Simulation summary

α-Al2O3 (R-3c), Mg on Al's site next to N on O's site, charge +3, spin 1/2, about C1 symmetry, nucleus: Al with 6 O at 1.79 to 2.15 Å, 2.56 Å from the atom with the most spin; DD-PBE0 on HSE06 geometries (remark: the isotropic part lacks core polarization); ²⁷Al isotropic hyperfine coupling constant 3.31 MHz; axial part b of the aluminum-27 hyperfine interaction (A∥ = A<sub>iso</sub> + 2b) 1.40 MHz
wurtzite AlN (P63mc), Li on Al's site next to a vacancy of N, charge +2, spin 1/2, about Cs symmetry, nucleus: Al with 4 N at 1.86 to 1.90 Å, 1.9 Å from the atom with the most spin, mean of 2 alike; HSE06 hybrid DFT (remark: the isotropic part lacks core polarization); ²⁷Al isotropic hyperfine coupling constant -26.2 MHz; axial part b of the aluminum-27 hyperfine interaction (A∥ = A<sub>iso</sub> + 2b) 1.04 MHz
h-BN, Al-for-B substitution next to a B-on-N antisite defect (AlB–BN), at the measured lattice, charge +3, spin 1/2, about Cs symmetry, nucleus: Al with 3 N at 1.98 to 1.99 Å and 1 B at 2.13 Å, part of the defect, 2.13 Å from the atom with the most spin; DD-PBE0 on HSE06 geometries (remark: the isotropic part lacks core polarization); ²⁷Al isotropic hyperfine coupling constant 180 MHz; axial part b of the aluminum-27 hyperfine interaction (A∥ = A<sub>iso</sub> + 2b) 6.08 MHz